Computed values

DFT-r2SCAN gives Sr2SiCN4 (C2/m) (-1.6% biaxial strain in the (001) plane) a V/N of 18.3 Å³/atom.

DFT-HSE06 gives BiNbTaO7F (Amm2) a computed bandgap energy of 1.07 eV.

revTPSS predicts that CuNa5N2 (I4/mmm) (+1% uniaxial strain along [001], other dimensions held) has a density of states within about 0.2 eV of the Fermi energy of 0.434 states/eV per atom.

DFT-r2SCAN predicts that In3S4 (Fd-3m) (-2% biaxial strain in the (001) plane) has a density of states within about 0.4 eV of the Fermi energy of 0.326 states/eV per atom and an average in-plane stress (tensile positive) of -1.064 GPa.

DFT-r2SCAN gives W4C3 (R-3m) a V/N of 11.3 Å³/atom.

DFT-r2SCAN gives Al2In4NAs5 (P3m1) (at 4.5 GPa) a reflectivity R(λ = 589 nm) of 29.30 %, a n at 589 nm of 3.328, an absorption index k at 589 nm of 0.312, a n at 193 nm of 1.521 and an absorption index k at 193 nm of 2.551.

PET-OMat-S (machine-learned potential) predicts that Ru7Mo6 (R-3m) has a lowest zone-center optical phonon frequency (negative if imaginary) of -56.32 cm⁻¹.

DFT-PBEsol gives Pb5BeS4Te2 (P3m1) a V/N of 32.4 Å³/atom.

DFT-PBEsol predicts that Ag3AsSe3 (R3c) (-1.5% biaxial strain in the (0001) plane) has a directionally averaged hole effective mass (harmonic mean) of 0.347 m_0, an E(ε) − E(0) of 1.216 meV/atom and an average in-plane stress (tensile positive) of -0.467 GPa.

SevenNet-l3i5 (machine-learned potential) gives Au6PdV (C2/m) a bulk modulus B0 of 140 GPa.

DFT-r2SCAN gives Al4GaY2Si (Amm2) (-1.5% biaxial strain in the (001) plane) (remark: doubtful) an E(ε) − E(0) of 2.151 meV/atom.

DFT (LDA) predicts that Rh5Cr (P4/mmm) (+1.2% uniaxial strain along [100]) has a density of states within about 0.2 eV of the Fermi energy of 1.179 states/eV per atom.

DFT-r2SCAN gives SrPdFeAl5 (Imm2) a formation enthalpy of -0.41 eV per atom.

DFT-r2SCAN gives GaZnAg6 (P-6m2) (at 3 GPa) a reflectivity R(λ = 589 nm) of 82.94 %, a n at 589 nm of 0.883, an absorption index k at 589 nm of 4.143, a n at 193 nm of 1.049 and an absorption index k at 193 nm of 1.451.

DFT-r2SCAN predicts that Ba2SnO2S2 (P21/m) has a formation enthalpy of -2.09 eV per atom.

HSE06+D3 gives SnCl3Br (Pmn21) (at 0.5 GPa) a cell length a of 7.789 Å, a lattice parameter b of 6.753 Å, a cell length c of 6.388 Å, a crystallographic density Dx of 3.014 g cm⁻³, an avg. NN distance rNN of 2.319 Å and a d_min(Cl–first shell) of 2.292 Å.

DFT-PBEsol predicts that Zn6CdS7 (R3m) has a V/N of 20.0 Å³/atom.

DFT-HSE06 gives zircon-type yttrium orthovanadate (-2% biaxial strain in the (100) plane) (remark: doubtful: two programs disagree under PBEsol) an E(ε) − E(0) of 12.25 meV/atom.

Experimentally, unstrained Si3N4 (γ, spinel, Fd-3m) has a band gap of 5.05 eV. PBEsol+D3(BJ) gives γ-silicon nitride (-1.5% biaxial strain in the (111) plane) a computed lowest direct bandgap of 3.332 eV.

r2SCAN-L gives AgTi (Pm-3m) a density of states within about 0.2 eV of the Fermi energy of 0.782 states/eV per atom, a mean carrier speed at the Fermi energy of 3.287 10⁵ m/s, a spin polarization around the Fermi energy of 5.21 %, a largest on-site spin moment of 0.780 μ_B and an energy relative to the P4/mmm phase of -15.65 meV/atom.

DFT-HSE06 gives Sn3Zn3TaZr2Mg3 (P-1) (P-1 order with 44% unlike pairs) (remark: doubtful: it includes the strain energy of another functional's geometry) a formation enthalpy of -0.19 eV per atom.

PBE0 gives Zr4Sr3BaO12 (P-42m) (+1% biaxial strain in the (001) plane) a computed bandgap energy of 5.76 eV.

DFT-r2SCAN gives NbZr2Hf3N6 (P3m1) a bulk modulus B0 of 278 GPa.

BEEF-vdW gives SiBi4Te7 (P-3m1) a V/N of 35.3 Å³/atom.